Ru(0001) surface with a 1/4 ML p(2×2) oxygen adlayer in hcp hollow sites, surface Ru atom (bonded to 9 Ru, and to Br and Hf of the adsorbate; 1.2 Å below the adsorbate-free surface's top heavy atom; one of 2 alike) beside intact adsorbed HfBr4, θ = 0.99 nm⁻² by RPBE ΔSCF on r2SCAN+rVV10 geometries (remark: its lab check passed, but had no case like this; partly dissociated, with a bond stretched by over 18%; a bond of the surface opens) → Ru 3d5/2 BE (vs. EF, one-point calibration to experiment) 279.79 eV, Ru 3d5/2 CLS relative to the substrate component -0.21 eV